Simulation summary

GGA-PBEsol predicts that Ti2Zn5Rh in I4/mmm has a DOS near EF (about ±0.4 eV) of 0.800 states/eV per atom.